aqueous cleavage of the Ge-O bond of Ge(GeH3)2(OH)-OGeH3 (a cluster model of germanium's native oxide) by F⁻, associative attack at 1 molar etchant, with 3 more water molecules included explicitly; ωB97M-V/C-PCM//B3LYP-D4 (remark: this method missed its lab check); Gibbs energy of the reactant complex relative to the separated reactants (25 °C): 26.4 kJ/mol; Gibbs energy of the first transition state relative to the separated reactants (Ge-F forms, 25 °C): 39.2 kJ/mol; Gibbs energy of the intermediate relative to the separated reactants (adduct, 25 °C): 31.6 kJ/mol; Gibbs energy of the second transition state relative to the separated reactants (Ge-O breaks and H transfer, 25 °C): 58.4 kJ/mol; Gibbs energy of the product complex relative to the separated reactants (25 °C): 59.0 kJ/mol
zinc-blende GaSb [F-43m], substitutional Ir impurity at the Ga site; HSE06 hybrid DFT; distance from the Ir atom to its nearest neighbour, Sb (charge +1): 2.54 Å; displacement of the Ir atom from the lattice site (charge +1): 0.01 Å; distance from the Ir atom to its nearest neighbour, Sb (charge 0): 2.52 Å; displacement of the Ir atom from the lattice site (charge 0): 0.22 Å; distance from the Ir atom to its nearest neighbour, Sb (charge -1): 2.52 Å; displacement of the Ir atom from the lattice site (charge -1): 0.19 Å
Re [P6₃/mmc], free-standing (0001) nanofilm (thickness 0.67 nm), number of atomic layers N = 3; r2SCAN meta-GGA (remark: this method missed its lab check on elements' work functions); work function: 5.10 eV
monoclinic HfO₂ [P2₁/c], Zr–Ti complex (Zr_Hf–Ti_Hf), charge -2, spin 1, about C1 symmetry, nucleus: Ti with 7 O at 2.14 to 2.34 Å, part of the defect and with the most spin; HSE06 hybrid DFT (remark: transition-metal guests' couplings missed their lab check; the orbital term is left out, and may be large); axial ⁴⁷Ti hyperfine coupling b (A∥ = a + 2b): -3.02 MHz
α-cristobalite SiO2(101) with 4.9 single silanols per nm², band of the Si-O stretch of OH bonded to Si (mixed with the bend of OH bonded to Si; motion of the slab's own bonds; the lower in wavenumber of 2 such; one mode per cell) at the reacting site before the step O-MoCl4* + N2H4 → O-MoCl3(NHNH2)* + HCl (earlier: MoCl5 binds at O-H and loses Cl as HCl), 1.6 nm² cell; rev-vdW-DF2; mean length of the stretching bonds: 1.638 Å
hydroxylated hexagonal La₂O₃(0001) with a surface OH concentration of 10.0 × 10¹⁴ cm⁻², reaction O-H* + O-ZrCl3* → (O)2ZrCl2* + HCl (later ligand exchange; following O-H* + ZrCl4 → O-ZrCl3* + HCl; the grafted Zr is bonded to one O and two OH of the surface), 1.20 nm² supercell; r2SCAN+rVV10 (remark: other bonds change too); zero-point correction to the activation barrier: -0.12 eV
C [Fd-3m], H–As complex (Hᵢ–As_C), μ_tot(q = +1) = 1 μB, μ_tot(q = 0) = 0 μB, q = +1 in a metastable atomic configuration; DD-r2SCAN (remark: the pair isn't bound at some charges; such values missed their lab check); emission width at 0 K (electron capture at charge +1): 0.43 eV; emission width at 0 K (hole capture at charge 0): 0.37 eV
non-crystalline Y₂O₃, reaction Y-O + NH3 → Y-NH2 + H-O of one molecule with one Y-O bond, at one 2.12 Å bond picked for a low transition state, with the attacked Y bonded to 5 O, and the leaving O to 4 Y at angles of 96°, 98° and 160° to the bond, at the transition state; r2SCAN+rVV10 (remark: a learned potential made the glass; other bonds change too; the attacked bond doesn't fully break); Bader charge of the attacked Y: 2.20 e; Bader charge of the leaving O: -1.40 e; Bader charge of the molecule's N: -1.52 e; Bader charge of the transferred H: 0.51 e
Mo [Im-3m], interstitial-interstitial B–N complex, 3.66 Å pair in a 108-site cell, first shells of 6 Mo for B and 6 Mo for N, 1 host atom common to both; PBEsol on rescaled r2SCAN geometries (remark: not checked against measurements; the interaction reaches far, so further shells and periodic images may matter); binding energy (positive if they attract): 0.418 eV
gas-phase dissociation VEt3(OH) → VEt2(OH) + C2H5; r2SCAN-D4//ωB97X-D3(BJ) (remark: not checked against measurements); bond dissociation energy at 0 K: 2.06 eV
Pt-Al compound PtAl₂ [Fm-3m], free-standing (110) nanofilm (thickness 0.83 nm), 4 atomic layers thick, [001] transport direction, T = 300 K; PBEsol + non-self-consistent spin-orbit coupling on rescaled r2SCAN geometries (remark: not checked against measurements); ballistic conductance per width (Fermi level shifted by -0.2 eV): 6.37 G₀/nm; ballistic conductance per width (Fermi level shifted by -0.1 eV): 6.68 G₀/nm; ballistic conductance per width (Fermi level shifted by +0.1 eV): 5.56 G₀/nm; ballistic conductance per width (Fermi level shifted by +0.2 eV): 5.49 G₀/nm
indium gallium zinc oxide (InGaZnO₄) [P2/m], vacancy–Al complex (V_Ga–Al_Ga), Ga and Zn ordered in rows, charge -3, C1 symmetry, local vibrational mode: the 2nd highest of 2 found about its light atoms, mostly of atoms other than the defect's Al; r2SCAN meta-GGA (remark: may lie within the host's longitudinal optical band); share of the mode's kinetic energy (on an O 1.83 Å from the defect's Al): 0.02
combined attack of HF and H₃O⁺ on a ScCl₂(H₂O)-NHSc(OH)₂(H₂O) cluster representing ScN with Sc–N bond rupture in aqueous medium, via initial addition of the incoming ligand to the metal, 1 M etchant as a preformed complex, 3 added explicit waters; r2SCAN-D4/SMD//B3LYP-D4 (remark: this method missed its lab check; a structure keeps a stray imaginary mode; rough, as its top isn't a saddle; the metal has fewer neighbors than in many solids, so may react far more easily than its film; the metal may hold too few waters; ωB97M-V's barriers on metals are below measured ones; forms with a further bridge, which can be much lower, were left out); Gibbs energy barrier at 25 °C (largest rise from the reactants or any minimum reached first): 62.0 kJ/mol; log10 of the Eyring rate per bond in s⁻¹ (25 °C, 1 mol/L of preassociated etchant): 1.9
surface reaction AlI₃* + CuCl* → AlClI₃* + Cu* on an Al/Cu-terminated η2-CuAl(001) slab in the b < c < a axis setting; harmonic transition-state theory on optB88-vdW//rev-vdW-DF2 (remark: the same calculation in rev-vdW-DF2 missed its lab check on barriers; the barrier may be too low, as DFT didn't follow the whole path); log10 of the forward rate constant in s⁻¹ (200 °C, per site at unit coverages): 9.0; log10 of the forward rate constant in s⁻¹ (300 °C, per site at unit coverages): 9.7; log10 of the forward rate constant in s⁻¹ (400 °C, per site at unit coverages): 10.1; log10 of the backward rate constant in s⁻¹ (300 °C, per site at unit coverages): 11.5
Si-I, N–Ge complex (Nᵢ–Ge_Si), μ_tot(q = 0) = 1 μB, μ_tot(q = -1) = 0 μB, q = -1 in a metastable atomic configuration; r2SCAN meta-GGA (remark: one charge would lose its carrier to a band; such values missed their lab check); emission width at 0 K (hole capture at charge -1): 0.13 eV
bare Pd(111), ordered monolayer of the thiol C4H10S (R-SH → RS* + ½ H2, R = butyl), 4.36 molecules per nm², 2 per cell; BEEF-vdW on rev-vdW-DF2 geometries (remark: not checked against measurements; r2SCAN+rVV10's magnetism here may be an artefact); reaction energy per molecule (from the uncoated surface and the gas, negative if favourable): -1.22 eV; work function of the uncoated surface: 5.47 eV
H interstitial close to the Si(110)/SiO₂ interface, in a-SiO₂, 3.0 Å from interface 2, bonded to 1 O when q = +1 and to 1 Si when q = -1, EF − E_VBM(Si) = 0, H₂ molecular reference; r2SCAN meta-GGA (remark: one site in one model; its rebonding leaves an atom further out short of a bond; the H stays a proton, with its electrons on the stack's own atoms; not checked against measurements); formation energy (charge 0): 1.81 eV
a-InZnO (In:Zn = 1:2), H atom (neighbours Zn at 1.83 Å (which has 4 O), In at 1.89 Å (5 O), In at 2.28 Å (5 O); nearest O at 2.41 and 2.48 Å) at interstitial H (charge -1; as H on metal; nearest metals Zn at 1.8 Å, In at 1.9 Å, In at 2.3 Å, Zn at 2.8 Å and Zn at 3.2 Å); r2SCAN meta-GGA (remark: such values missed their lab check, which had only other elements; a learned potential made the glass; usually not the lowest form at this charge; includes a lasting rearrangement of the glass); quadrupole coupling C_Q of ²H: -0.035 MHz; field-gradient asymmetry η: 0.29
molybdenum sulfide (MoS₂) [P6₃/mmc], 2H, uniaxial tensile stress along [10-10]; r2SCAN+rVV10; transverse strain (along [-12-10], at 1% tensile strain): -0.3 %; transverse strain (along [-12-10], at 2.5% tensile strain): -0.6 %; transverse strain (along [-12-10], at 5% tensile strain): -1.1 %; transverse strain (along [-12-10], at 7.5% tensile strain): -1.6 %; transverse strain (along [-12-10], at 10% tensile strain): -2.1 %; transverse strain (along [-12-10], at 12.5% tensile strain): -2.6 %
gaseous Ga(NHMe)3, name: tris(methylamido)gallium; binary-encounter-Bethe (BEB) theory on G0W0 levels//ωB97X-D3(BJ) (remark: not checked against measurements); electron-impact ionization rate coefficient (Maxwellian electrons, kT = 2 eV): 7.9e-16 m³/s; electron-impact ionization rate coefficient (Maxwellian electrons, kT = 3 eV): 5.2e-15 m³/s; electron-impact ionization rate coefficient (Maxwellian electrons, kT = 5 eV): 3e-14 m³/s; electron-impact ionization rate coefficient (Maxwellian electrons, kT = 10 eV): 1.4e-13 m³/s
C2 Si1 Ti3 [P6₃/mmc], substitutional Bi impurity at the Ti site, lowest-energy inequivalent site; PBEsol on r2SCAN geometries (remark: not checked against measurements); solution energy (against bulk Bi and bulk Ti): 6.16 eV
reaction Ni(CH3CH(CH2)NCHCHNCH(CH3)CH3)(iPr-dad)* → Ni(iPr-dad)* + CH3CH(CH2)NCHCHNCH(CH3)CH3* on Al-terminated NiAl(100), iPr-dad: 1,4-diisopropyl-1,4-diazabutadiene; r2SCAN+rVV10//rev-vdW-DF2 (remark: the same calculation in rev-vdW-DF2 missed its lab check; the saddle has no imaginary mode on a rigid slab; DFT didn't follow the whole path); activation barrier from the adsorbed reactant: 0.97 eV
O_N substitutional at a three-Ga-backed N dangling-bond site near a Si₃N₄/polar-face GaN interface, 1.0 Å inside GaN from interface 2, Si₃N₄/GaN on the (000-1) N face; r2SCAN meta-GGA (remark: one site in one model; the defect moves or rebonds away from this site; not checked against measurements); passivation reaction energy (negative if exothermic) exchanging atoms with O2 molecules and N2 molecules (Fermi level at mid-gap of GaN): -3.47 eV
the reaction CH3CH2CH2N(CH3)CH3* → CH3CHCH2N(CH3)CH3* + H* on Al-terminated Ni2Al3(10-11); r2SCAN+rVV10//rev-vdW-DF2 (remark: not checked against measurements); reaction energy (each species adsorbed separately): -0.71 eV